First-principles data

PBEsol gives LiCu2Si2 (space group I4/mmm) a formation energy of -0.1 eV per atom.

r2SCAN predicts that monoclinic K2NbO3(OH) (space group Pc) has a formation energy of -2.3 eV per atom.

r2SCAN predicts that tetragonal HoCuAsH (space group P4/nmm) has a formation energy of -0.9 eV per atom.

PBEsol predicts that hexagonal HgNb3S6 (mercury niobium sulfide) (space group P-6m2) has a formation energy of -1.0 eV per atom.

r2SCAN gives orthorhombic Sc2WO6 (scandium tungsten oxide) (space group P212121) a formation energy of -3.2 eV per atom.

r²SCAN+U gives rhombohedral Ni4MnO5 (nickel manganese oxide) (space group R-3m) a formation energy of -1.4 eV per atom.

r²SCAN+rVV10 gives tetragonal Sn4O(PO4)2 (space group I-4) a formation energy of -1.9 eV per atom.

PBEsol gives hexagonal NaCa4Be5Si5 (sodium calcium beryllium silicide) (space group P-6m2) a formation energy of -0.2 eV per atom.

r2SCAN gives orthorhombic Y-Pt compound Y2Pt3 (space group Immm) a formation energy of -1.2 eV per atom.

r2SCAN predicts that tetragonal NdTc6Si2 (neodymium technetium silicide) (space group I4/mmm) has a formation energy of -0.4 eV per atom.

r²SCAN+rVV10 predicts that trigonal Ba-In-Bi compound BaInBi (space group P-3m1) has a formation energy of -0.8 eV per atom.

r2SCAN predicts that LuAc2GaO6 (space group Fm-3m) has a formation energy of -3.3 eV per atom.